Computed values

According to r2SCAN, orthorhombic Ni4SiYb (space group Cmmm) has a net spin moment of 0.00 μB/atom. At the r²SCAN+rVV10 level, tetragonal AgI2Tl (space group I4/mcm) shows an electron density-of-states effective mass of 0.46 m_e, a m*e along the lightest axis of 0.32 m_e, an electron effective mass in the heaviest direction of 0.57 m_e, a splitting between the lowest and next conduction bands at the conduction band minimum of 1.44 eV, a DOS effective mass md* for holes of 0.74 m_e and an effective hole mass mh* along the direction of smallest mass of 0.62 m_e. According to r2SCAN, tetragonal Al4Ca3Sc5 (space group P4/mmm) has a mean atomic volume of 24.7 A^3/atom. According to r2SCAN, triclinic Sr(HCO2)(OH) (space group P-1) has a ρ of 2.62 g cm⁻³ and a cohesive energy (E_coh) of 4.91 eV atom⁻¹. At the PBE level, Ta5Mo2Re (space group P4/mmm) shows a ρ of 15.60 g cm⁻³, an E_hull (compound itself excluded from the hull) of -15 meV atom⁻¹, a cohesive energy (E_coh) of 7.86 eV atom⁻¹ and a density of states at the Fermi energy of 0.73 per eV per atom. According to r²SCAN+rVV10, tetragonal C4O4Zn (space group I-4) has a ρ of 2.98 g cm⁻³, an E_hull (compound itself excluded from the hull) of 393 meV atom⁻¹ and a cohesive energy (E_coh) of 5.62 eV atom⁻¹. According to a fit to the RPA's screening (on r²SCAN's bands), monoclinic AlCsS2 (space group C2/c) has a screening wavenumber of 1.19 Å⁻¹. At the r2SCAN level, orthorhombic InNaTe4Zn2 (space group Pmn21) shows a net spin moment of 0.00 μB/atom. At the r²SCAN+rVV10, for the best-conducting or the mean polarisation level, tetragonal GaS2Y2 (space group P4/nmm) shows an energy of the first plasmon for the polarisation of highest conductivity or averaged over polarisations of 17.51 eV. According to PBEsol, trigonal B2Pt3Tc2 (space group P-3m1) has a net spin moment of 0.00 μB/atom. At the r2SCAN level, trigonal H6Mg2Ru (space group P-3) shows a calculated bandgap of 3.07 eV. In experiments on CInTi2 (P63/mmc), the density is 6.2 g/cm³ (theoretical density from lattice parameters). At the r2SCAN level, CInTi2 MAX phase shows a ρ of 6.13 g cm⁻³ and a density of states at the Fermi energy of 0.28 per eV per atom. At the r2SCAN level, tetragonal CuGa5Se8 (space group P-42m) shows an electron density-of-states effective mass of 0.16 m_e, a m*e along the lightest axis of 0.16 m_e, an electron effective mass in the heaviest direction of 0.19 m_e, a splitting between the lowest and next conduction bands at the conduction band minimum of 0.67 eV, a DOS effective mass md* for holes of 4.23 m_e and an effective hole mass mh* along the direction of smallest mass of 0.93 m_e. According to r2SCAN, rhombohedral IrRbS2 (space group R-3m) has a ρ of 6.73 g cm⁻³, an E_hull (compound itself excluded from the hull) of -26 meV atom⁻¹ and a cohesive energy (E_coh) of 4.28 eV atom⁻¹. At the r²SCAN+rVV10 level, ilmenite CdO3Sn (space group R-3) shows a calculated Kane parameter Ep for the transition across the lowest direct bandgap of 0.00 eV and a calculated optical absorption edge minus bandgap of 0.55 eV. At the r²SCAN+D4 with independent particles and r²SCAN+D4's gap, where absorption reaches 1 per μm level, α-ZrNCl (space group Pmmn) shows an optical absorption edge taken at α = 1 μm⁻¹ of 2.24 eV. According to r2SCAN, rhombohedral ordered CaZr0.25Ti0.75O3 (space group R3) has an ω_max(Γ) without LO-TO splitting of 825 cm^-1, a dominant Raman peak position (120–400 cm⁻¹ window) of 241 cm^-1, a dS/dΩ of the strongest Raman line within 120–400 cm⁻¹ of 538.9 10⁻⁹ per cm and steradian, a combined scattering efficiency of all Raman peaks from 120 to 400 cm⁻¹ (longitudinal optical phonons omitted) of 2558.4 10⁻⁹ per cm and steradian and an integrated intensity of the strongest Raman peak between 120 and 400 cm⁻¹ relative to the whole spectrum of 15 %. According to r²SCAN, of the electrons alone, at long wavelengths, RbKWO4 (space group Cm) has a refractive index of 1.593 and a birefringence Δn of 0.007. According to r2SCAN, tetragonal Cu2PrSi2 (space group I4/mmm) has a r2SCAN resistivity of a square wire of width 8 nm at 300 K of 28.0 uOhm cm. According to r²SCAN+rVV10, rhombohedral Ga2MgSe4 (space group R-3m) has a mean atomic volume of 24.0 A^3/atom. According to HSE06, rhombohedral CN2Zn (space group R-3m) has a calculated min. direct gap of 4.72 eV, a ρ of 4.07 g cm⁻³ and an E_hull (compound itself excluded from the hull) of 83 meV atom⁻¹. At the r²SCAN+rVV10 level, GaAlF4 (space group C2/c) shows a mean atomic volume of 12.2 A^3/atom. According to r²SCAN+rVV10, orthorhombic Br4Na2Zn (space group Pmn21) has a net spin moment of 0.00 μB/atom. In the lab, FTl (Pbcm) shows a formation enthalpy of -77.1 kcal/mol. At the r²SCAN+rVV10 level, orthorhombic FTl (space group Cmcm) shows a ΔEf of -1.83 eV atom⁻¹.